DFT results

At the PW91 level, the (010) surface of GaAl3PSb3 [Cm] (6.3 Å film) (remark: doubtful: so small a gap may close between the k-points) shows a calculated VBM–CBM gap of 0.04 eV.